Mn7Li17SeO25 (No. 5); r2SCAN+U; calculated band gap: 1.07 eV